Simulation summary

GeH4 on the fluorinated anatase TiO2(101) surface, terminal F 5.2 nm⁻², bridging F 5.2 nm⁻² (coverage 0.86 per nm², intact) was studied in HSE06-D3//r2SCAN+rVV10 (remark: not checked against measurements), where its adsorption energy (negative if bound) equals -0.27 eV.

an Ti atom inserted into amorphous Si4O5N2 (charge +1, mean over cells) was studied in DFT-r2SCAN (remark: not checked against measurements; a learned potential made the glass; an electronic state is unsure; a saddle is unconfirmed), where its effective migration barrier over 10 Å, measured from the lowest site equals 2.58 eV.

diffusion of the pair of substitutional Mo and a vacancy on Al sites along the Σ5 (310)[001] symmetric tilt grain boundary in L12 Al3Sc was studied in RPBE (remark: not checked against measurements), where its segregation energy relative to the same defect in bulk Al3Sc (negative = favourable) equals -2.29 eV.

Within r2SCAN+rVV10, a substrate-free (10-11) slab of 6 cation planes cut from hexagonal La2O3 (space group P-3m1) (indexed on a 3.9 × 3.9 × 6.1 Å cell, 2×1 cell, with 3 H2O taken up on each face per 55 Å² cell) (remark: not checked against measurements; sensitive to the arrangement of H; the k-mesh can miss a band edge) is found to have an IP (average of both sides) of 5.36 eV, an electron affinity χ (two-surface average) of 1.09 eV and a calculated electronic band gap (counting any surface states) of 4.26 eV.

The band of the O-H stretch of weakly hydrogen-bonded OH bonded to Ga (one mode per cell) at the reacting site before the step O-H* + TiCl4 → O-TiCl3* + HCl on amorphous InGaZnO4 with a surface OH density of 6.9 nm⁻² (1.2 nm² cell) was studied in rev-vdW-DF2 (remark: not checked against measurements; one small patch, and a learned potential made the glass), where its infrared intensity per cell for polarization perpendicular to the surface equals 6.0 km/mol.

Within DFT-r2SCAN, F grain-boundary diffusion in bcc W, Σ9 (114)/[1-10] symmetric tilt boundary (remark: this method missed its lab check) is found to have a segregation energy relative to the most stable site in bulk W (negative = favourable) of -3.48 eV.

CO2 adsorbed on hydroxylated β-Ga2O3(010), with 5.8 terminal OH and 5.8 bridging OH per nm² (coverage 0.73 per nm², intact) was studied in r2SCAN+rVV10, where its minimum nonbonded O(ads)···Ga(surf) distance equals 2.80 Å and its largest C-O bond length change upon adsorption equals 0.003 Å.

An ordered monolayer of the carboxylic acid C12H25NO2 (R-COOH → RCOO* + H*, R = 11-aminoundecyl, H* on a surface anion) on clean (10-10) facet of AlN (2.59 molecules per nm², 2 per cell) was studied in optB88-vdW on rev-vdW-DF2 geometries (remark: this kind of calculation missed its lab check; such changes were mostly too negative), where its ΔΦ (vacuum level shift, no band bending) equals -1.42 eV.

Within rev-vdW-DF2, MoO2I2 adsorbed on Mo/Si-terminated tetragonal MoSi2(110) is found to have a longest Mo-O bond length in the adsorbate of 1.91 Å.

the 8-formula-unit perovskite SrHfO3 cell containing 1 Bi and 1 Na in place of Sr atoms (lowest arrangement found, stress-free, space group P1, pseudocubic axes a ≤ b ≤ c, single domain at 0 K and fixed strain) was studied in r2SCAN+rVV10 with PBEsol's Born charges and ε∞ (remark: this method missed its lab check; functionals give different space groups; the cell is polar, so this may be a frozen ferroelectric's response; its force constants are noisier than usual), where its average static permittivity ⟨εs⟩ equals 39.1, its static κ along the a axis equals 34.3, its b-axis static dielectric constant equals 47.1 and its εc(0) equals 36.1.

Vanadium (V, which isn't a vacancy) on Al's site in rhombohedral LaAlO3 (R-3c) (net spin 2 μB at charge 0 and 3 μB at charge -1) was studied in DFT-r2SCAN, where its offset ΔQ of the potential energy curve minima for charge states 0 and -1 equals 1.95 amu^½ Å and its largest single-atom relaxation between charge states 0 and -1 equals 0.08 Å.

the Si-N bond-breaking step in wet etching of SiCN (modeled by the Si(OH)3-N(CH3)SiH3 cluster) by liquid water (3 further explicit waters, in pure water, associative path) was studied in PBE0-D3(BJ)/SMD//B3LYP-D4 (remark: this method missed its lab check; in ωB97M-V/SMD it lies below a neighboring minimum, so is no barrier from that side), where its free energy of the Si–O bond-forming transition state TS1 relative to the isolated reactants at 25 °C equals 75.5 kJ mol⁻¹.

Within PBEsol on rescaled r2SCAN geometries, the Cl-H pair (Cl on Mo's site and interstitial H) in Mo (Im-3m) (108-site supercell, 2.17 Å apart, sharing no host neighbours, H beside 3 Mo) (remark: not checked against measurements) is found to have a binding energy of the complex (positive if association is favoured) of 0.440 eV.

A S_Sb center in AlSb (F-43m) (charge +1, no free-carrier scattering, 1e20 defects/cm³) was studied in PBEsol (partly with r2SCAN force constants) + T-matrix and Boltzmann transport (remark: the same calculation in r2SCAN missed its lab check on dopants that give free carriers; the defect's scattering is probably a little low), where its lattice thermal conductivity at 300 K with defect scattering from force-constant changes only equals 31.9 W/(m K).

Within DFT-HSE06, a V_Ga-Si_Ga pair in cubic GaAs (in its lowest form at each charge) is found to have a CTL (-1/-2) referenced to the valence band edge, cell volume changed hydrostatically by -1.5% of 0.509 eV, a CTL (-1/-2) referenced to the valence band edge, cell volume changed hydrostatically by +1.5% of 0.525 eV, an Ev-referenced -1/-2 charge-state transition energy at +2% biaxial strain in the (001) plane, most favourable orientation of 0.401 eV, a thermodynamic transition level (-1/-2) relative to the valence band maximum, uniaxial stress along [110] giving -1% strain, energetically preferred orientation of 0.484 eV and a thermodynamic transition level (-1/-2) relative to the valence band maximum, uniaxial stress along [110] giving +1% strain, energetically preferred orientation of 0.501 eV.

the elementary step AlCl2F* + * → AlClF* + Cl* on NiAl(100) with Al termination was studied in rev-vdW-DF2 (remark: this method puts whole depositions too far uphill), where its reaction energy at infinite separation of the adsorbed species equals -0.02 eV.